Computed values

| crystal | space group | system | theory | remark | C<sub>Q</sub>(¹⁷O) [MHz] | integrated spin magnetization in the atom's Voronoi volume [electrons] |
|---|---|---|---|---|---|---|
| alpha-quartz SiO2 | P3221 | As on Si's site, charge 0, spin 1/2, about C2 symmetry, nucleus: O with 2 Si at 1.61 to 1.62 Å, 4.17 Å from the atom with the most spin, mean of 2 alike | r2SCAN on HSE06 geometries | this charge is never the stable one | -4.75 | 0.016 |
| monoclinic HfO2 | P21/c | interstitial W, charge +1, spin 1/2, about C1 symmetry, nucleus: O with 1 W at 2.10 Å and 3 Hf at 2.10 to 2.19 Å, 2.1 Å from the atom with the most spin, mean of 2 alike | r2SCAN on HSE06 geometries | - | -2.59 | 0.028 |